Simulation summary

Within r2SCAN+rVV10, wurtzite LiI, 180° domain wall, (21$\bar{3}$0) wall plane (IDB*, kink density 1 per 2.5 cells, wall displacement via kink migration, ε$_{xx}$ = ε$_{yy}$ = -3% with z along the polar axis) is found to have a mean bond length of Li (inside a domain) of 2.723 Å, a mean bond length of Li (at the wall) of 2.720 Å and a mean bond length of Li (at the moving wall's transition state) of 2.712 Å.